Calculated properties

C adatoms on the ferromagnetic Ni(111) face (C coverage 2.1 atoms/nm², lowest-energy site) was studied in rev-vdW-DF2, where its h_C above the clean-surface top atomic plane equals 1.02 angstrom, its nearest C–Ni separation equals 1.76 angstrom, its q$_{Bader}$(C) equals -0.46 e and its Δm of the slab equals -1.9 μB.